First-principles data

compound & space group & case & method & remark & result \\
\hline
C$_7$H$_3$BrN$_4$ & No. 4 & at 1.5 GPa & r²SCAN+D3(BJ) & - & reciprocal of the direction-averaged inverse hole effective mass 1.373 m0 \\
BiCd$_2$AcO$_6$ & No. 146 & -1.2% biaxial strain in the (0001) plane & MGGAC & - & reciprocal of the direction-averaged inverse hole effective mass 2.849 m0 \\
CaPb2Te3 & Immm & +0.5% uniaxial strain along [010] & BLYP & - & reciprocal of the direction-averaged inverse hole effective mass 0.178 m0 \\
ordered Sc$_{0.5}$In$_{0.5}$N & No. 156 & -3.6% uniaxial strain along [0001] & GGA-PBEsol & - & reciprocal of the direction-averaged inverse hole effective mass 0.352 m0 \\
cubic CaSiO3 perovskite & Pm-3m & -4.5% uniaxial strain along [001] & PBEsol+D3 & - & reciprocal of the direction-averaged inverse hole effective mass 0.862 m0; E$_{strained}$ − E$_{unstrained}$ 20.89 meV per atom; uniaxial stress (tension positive) -17.12 GPa \\
C3H6N10O3 & P1 & at 6 GPa & mBEEF & - & reciprocal of the direction-averaged inverse hole effective mass 1.909 m0 \\
C$_6$H$_{10}$S$_2$ & No. 14 & +1.5% biaxial strain in the (001) plane & r²SCAN+rVV10 & - & reciprocal of the direction-averaged inverse hole effective mass 1.612 m0 \\
WMoZrO$_8$ & No. 8 & - & revTPSS & doubtful & reciprocal of the direction-averaged inverse hole effective mass 2.168 m0 \\